Calculated properties

- the reaction CH3CCH* → CH3CC* + H* on Hf/N-terminated HfN(100): RPBE//rev-vdW-DF2 (remark: not checked against measurements) Δ$_{r}$E for separately adsorbed species 0.06 eV
- diamond cubic Si (Fd-3m), interstitial Ti, charge 0, spin 1, about C3v symmetry, nucleus: Si with 4 Si at 2.33 to 2.41 Å and 1 Ti at 2.47 Å, 2.47 Å from the atom with the most spin, mean of 3 alike: hybrid DFT (HSE06) (remark: the ground state is unsure; rough, as it's sensitive to the k-mesh; the isotropic part lacks core polarization) isotropic ²⁹Si hyperfine parameter A$_{iso}$ 13.4 MHz, axial component b of the ²⁹Si hyperfine tensor (A∥ = a + 2b) -1.31 MHz
- amorphous phase of In-Ga-Zn-O with 1:2:1 cation stoichiometry, O atom (bonded to 1 In, 1 Ga and 1 Zn; 3.50 Å from the defect) at an O vacancy with one H 3.5 Å away (charge -1; as H on metal; the missing O was bonded to 1 In and 2 Ga; the metals nearest to the vacant site are In at 1.5 Å, Ga at 1.7 Å, In at 2.6 Å, Ga at 2.9 Å and Ga at 3.2 Å): DFT (r2SCAN) (remark: not checked against measurements; a learned potential made the glass; metals trap two of the electrons, and in HSE06 such forms are almost never as stable as charge +1; without the cell's charged background, about 0.2 eV higher per unit of positive charge; with the core hole its sign may differ) O 1s binding energy shift without final-state effects, relative to the O average in the defect-free film -0.33 eV, defect-induced initial-state shift in the O 1s binding energy of the same atom -0.31 eV
- baddeleyite-type HfO$_{2}$, nearest-neighbor F$_{O}$–La$_{Hf}$ pair, charge -2, on the O site with 3 Hf at 2.04 to 2.14 Å, atom: O with 2 Hf at 1.98 to 2.07 Å and 1 La at 2.23 Å, 2.2 Å from the defect: HSE06 ΔSCF on r2SCAN geometries (remark: such values missed their lab check) O 1s XPS chemical shift vs. the equivalent site in the defect-free crystal -0.83 eV, ΔE$_{B}$(O 1s) relative to the perfect-crystal O site average -1.09 eV